{"formula": "cubic RuPdGa2 (110)", "sg": "Fm-3m, cubic", "case": "10.7 Å slab", "xc": "BEEF-vdW", "calculated energy gap [eV]": 0.00}